DFT results

| crystal | space group | case | theory | remark | d(Ti–N) of the most stretched bond at tensile strain ε = 15% [Å] | d(Ti–N) of the most stretched bond at tensile strain ε = 17.5% [Å] | d(Ti–N) of the most stretched bond at tensile strain ε = 20% [Å] | d(Ti–N) of the most stretched bond at tensile strain ε = 22.5% [Å] | d(Ti–N) of the most stretched bond at tensile strain ε = 25% [Å] | d(Ti–N) of the most stretched bond at tensile strain ε = 27.5% [Å] |
|---|---|---|---|---|---|---|---|---|---|---|
| TiN | Fm-3m | under a constant hydrostatic tension of 2 GPa, in tension along [111], other stresses relaxed, stress and strain counted from the hydrostatic state | r2SCAN meta-GGA | past the first instability in r2SCAN | 2.197 | 2.213 | 2.231 | 2.249 | 2.268 | 2.287 |